DFT results

crystal; space group; case; method; remark; result
dissociation of HCN* into CH* and N* on the Si-terminated (112) surface of tetragonal MoSi2 precovered with 16.9 Si/nm²; -; A = 1.24 nm²; harmonic transition-state theory on r²SCAN+rVV10//rev-vdW-DF2; "the same calculation in rev-vdW-DF2 missed its lab check on clean surfaces' barriers; the layer has a lower arrangement that the search missed; the barrier may be too high, as the path starts above the reactants' lowest state; the surface itself rearranges; counts from the reactant's rearranged layer; the top may be too high, as its layer is in a higher form than the reactant's"; log10 of the reaction probability per collision from the gas (300 °C) 0.0
3R-molybdenum disulphide; R3m; Ga_Mo; r²SCAN+rVV10; the spin is unsure; "unpaired electrons (charge 0) 3; unpaired electrons (charge -1) 2; unpaired electrons (charge -2) 1; unpaired electrons (charge -3) 0.0; local moment on the Ga atom (charge 0, in its PAW sphere) 0.04 μB; local moment on the Ga atom (charge -1, in its PAW sphere) 0.03 μB"
(411) twin boundary in rutile SnO2; -; -; GGA-PBEsol; "not checked against measurements; a lower structure may exist"; grain boundary energy 1.633 J/m²
nonpolar o-phase (Pbcn) ZrO2 (110) film with 3 layers of metal ions and vacuum on both sides; -; pristine surface, indexed using lattice parameters 5.0, 5.6 and 5.2 Å; HSE06 on r²SCAN+rVV10 geometries; "not checked against measurements; the Pbcn crystal isn't quite a minimum; it may have no barrier to the lower form; only metastable; the k-mesh can miss a band edge"; "ionisation energy (mean of both faces) 7.03 eV; electron affinity (mean of both faces) 1.71 eV; calculated band gap (counting any surface states) 5.3 eV"
amorphous InGaZnO4 with a low mass density of 5.24 g cm⁻³; -; "Ga atom (bonded to 4 O; 2.60 Å from the defect) at an O vacancy (charge +2; the missing O was bonded to 2 Ga and 2 Zn; nearest metals Zn at 1.8 Å, Zn at 2.5 Å, Ga at 2.5 Å, Ga at 2.6 Å and Zn at 3.5 Å)"; r²SCAN; "such values missed their lab check; a learned potential made the glass; includes a lasting rearrangement of the glass"; "quadrupole coupling C_Q of ⁷¹Ga -11.2 MHz; field-gradient asymmetry η 0.74"
a-InGaZnO (In:Ga:Zn = 4:2:3); -; "O atom (neighbours Zn at 1.89 Å (which has 4 O), Zn at 1.96 Å (4 O), In at 2.19 Å (6 O), In at 2.39 Å (6 O); 2.31 Å from the defect) with the most spin in its sphere at interstitial H (charge 0; as H on metal; nearest metals Zn at 1.8 Å, In at 2.0 Å, Zn at 3.1 Å, In at 3.1 Å and Zn at 3.1 Å)"; HSE06 on r²SCAN geometries; "a learned potential made the glass; the structure isn't a minimum in HSE06; this form is never the stable one in HSE06"; "net s spin on the atom (in its PAW sphere) 0.006 electrons; net p spin on the atom (in its PAW sphere) 0.236 electrons"
an adlayer of NO on Al/Co-terminated CoAl(110); -; 0.91 nm² cell; rev-vdW-DF2; not checked against measurements; "mean adsorption energy per adsorbate (negative if bound) (1.1 per nm²) -2.72 eV; mean adsorption energy per adsorbate (negative if bound) (4.4 per nm²) -2.76 eV; mean adsorption energy per adsorbate (negative if bound) (6.6 per nm²) -2.47 eV; mean adsorption energy per adsorbate (negative if bound) (8.8 per nm²) -2.32 eV; mean adsorption energy per adsorbate (negative if bound) (9.9 per nm²) -2.23 eV; mean adsorption energy per adsorbate (negative if bound) (13.2 per nm²) -2.03 eV"
H-terminated Si0.5Ge0.5(100)-(2×1) (one H per dimer atom); -; "O atom (in C4H9O; bonded to C, and to Si of the surface) of reacted butanal (turned into C4H9O (with H from the slab, on Si)), adsorbed at a surface density of 0.82 × 10¹⁴ per cm²"; HSE06 ΔSCF on r²SCAN+rVV10 geometries; "not checked against measurements; one random arrangement of the alloy; other products may be lower"; core-level O 1s binding-energy shift (relative to O bonded to C in gaseous butanal) -2.07 eV
fluorinated wz-ZnO(10-10), 11.9 F nm⁻²; -; reaction Zn* + 2 F* + 2 Si(CH3)3(OCH3)(g) → Zn vacancy + Zn(OCH3)2(g) + 2 SiF(CH3)3(g) at a top Zn atom (originally bonded to 4 F and 1 O), cell area 1.34 nm²; rev-vdW-DF2//r²SCAN+rVV10; "r2SCAN+rVV10 missed its lab check on which materials etch; the surface is metastable, as it has a lower form"; overall reaction energy per atom removed 1.92 eV
monoclinic HfO2; P21/c; Sc on Hf's site, charge 0, spin 1/2, about C1 symmetry, nucleus: Hf with 7 O at 2.03 to 2.21 Å, 2.14 Å from the atom with the most spin; HSE06; a lower, rearranged state exists; "net spin on the atom (in its Voronoi cell) -0.013 electrons; net s spin on the atom (in its PAW sphere) -0.001 electrons; net p spin on the atom (in its PAW sphere) -0.001 electrons; net d spin on the atom (in its PAW sphere) -0.014 electrons"
WCl6 on the (101) face of low-cristobalite SiO2 bearing 4.9 single silanol groups per nm²; -; molecular adsorption, coverage 0.61 nm⁻²; r²SCAN+rVV10; this method missed its lab check; adsorption energy (negative if bound) -0.51 eV
clean (0001)-oriented α-Al2O3 slab; -; top Al atom (originally bonded to 3 O) carrying 3 CF3COO (the surface has 3 H on its O atoms), cell area 1.37 nm²; r²SCAN+rVV10; a state may be metastable; "Bader charge of the Al atom 2.61 e; total Bader charge of the ligands -2.72 e; outward displacement of the Al atom 1.13 Å; length of the Al atom's shortest bond to the surface 1.87 Å; number of the Al atom's remaining bonds to the surface 3"